Computed values

Ti2NbAl3 in P-3m1, point defect Ta_Nb, substituted fraction x = 1/6 by DFT (r2SCAN) → density of states within about 0.4 eV of the Fermi level 0.634 states/eV per atom
PtIrCu2Al6 in Cm by DFT (PBEsol) → density of states within about 0.4 eV of the Fermi level 0.207 states/eV per atom
ZrTiPd14 in P4/mmm, point defect V_Pd^0 (site 3 of 5), simulation box of 32 atoms by hybrid DFT (HSE06) → density of states within about 0.4 eV of the Fermi level 0.552 states/eV per atom
Ba2RhNi in R3m, point defect V_Ni^0, simulation box of 28 atoms by DFT (PBEsol) → density of states within about 0.4 eV of the Fermi level 0.996 states/eV per atom, spin polarisation near the Fermi level -0.10 %, net spin moment of the cell 2.475 μB, largest spin moment on one atom 0.062 μB
cubic Laves phase NbCo2, point defect Zr_Co, dopant: Zr, 6.25% by DFT (PBEsol) → density of states within about 0.4 eV of the Fermi level 1.448 states/eV per atom
Fe3PbGe2 in P6/mmm by LDA (VWN) → density of states within about 0.4 eV of the Fermi level 1.081 states/eV per atom, spin polarisation near the Fermi level -54.74 %, largest spin moment on one atom 1.145 μB
ScPdP in P31m by rMS-RPBEl (remark: doubtful: the average over energy may be far from the value at the Fermi level itself, and can even change the other way) → density of states within about 0.4 eV of the Fermi level 0.222 states/eV per atom
SnGe in Cm, point defect H_i^0, simulation box of 36 atoms by DFT-LDA → density of states within about 0.4 eV of the Fermi level 0.146 states/eV per atom
Y3Au7Ga4 in P-1, point defect V_Y^0 (site 2 of 2), simulation box of 28 atoms by r2SCAN+SOC → density of states within about 0.4 eV of the Fermi level 0.431 states/eV per atom
Nb2In in I4/mmm, point defect V_Nb^0, simulation box of 27 atoms by DFT (PBEsol) → density of states within about 0.4 eV of the Fermi level 0.926 states/eV per atom
FeSi-type PdAl, point defect Sn_Al, substituted fraction x = 1/16 by hybrid DFT (HSE06) → density of states within about 0.4 eV of the Fermi level 0.182 states/eV per atom
Ca2Mg3Zn in R-3m, point defect V_Mg^0, simulation box of 24 atoms by hybrid DFT (HSE06) → density of states within about 0.4 eV of the Fermi level 0.535 states/eV per atom
RuPtZnAl in F-43m, point defect V_Al^0, simulation box of 32 atoms by DFT (PBEsol) → density of states within about 0.4 eV of the Fermi level 0.515 states/eV per atom
AgCu2 in I4/mmm, point defect V_Cu^0, simulation box of 27 atoms by DFT (r2SCAN) → density of states within about 0.4 eV of the Fermi level 0.267 states/eV per atom
AuCu2Sn3 in P-3m1, point defect Al_Sn (site 2 of 3), substituted fraction x = 1/18 by SG4 → density of states within about 0.4 eV of the Fermi level 0.333 states/eV per atom
Ba5Ca in P-62m by BEEF-vdW → density of states within about 0.4 eV of the Fermi level 1.732 states/eV per atom
NaSrTa2O6 in Cmmm, point defect V_O^0 (site 2 of 3), simulation box of 30 atoms by DFT (PBEsol) → density of states within about 0.4 eV of the Fermi level 0.229 states/eV per atom
WIrO4 in Cmmm by DFT (PBEsol) → density of states within about 0.4 eV of the Fermi level 0.305 states/eV per atom
V2Mo2Ge3Si5 in Amm2, point defect Hf_V (next to 3 Ge and 7 Si), substituted fraction x = 1/6 by hybrid DFT (HSE06) → density of states within about 0.4 eV of the Fermi level 0.257 states/eV per atom
Y5Si3 in P63/mcm by DFT (r2SCAN) → density of states within about 0.4 eV of the Fermi level 0.565 states/eV per atom
Mn6BGe2 in P-62m by DFT-LDA → density of states within about 0.4 eV of the Fermi level 1.168 states/eV per atom, spin polarisation near the Fermi level 4.83 %, largest spin moment on one atom 2.584 μB
Cu2PdGeSe4 in I-42m, point defect Sb_Se, substituted fraction x = 1/16 by r2SCAN+SOC → density of states within about 0.4 eV of the Fermi level 0.508 states/eV per atom
Sc2SbS in R-3m, point defect Se_S, substituted fraction x = 1/7 by hybrid DFT (HSE06) → density of states within about 0.4 eV of the Fermi level 0.357 states/eV per atom
MgLa2 in I4/mmm, point defect Sr_La, substituted fraction x = 1/18 by hybrid DFT (HSE06) → density of states within about 0.4 eV of the Fermi level 0.975 states/eV per atom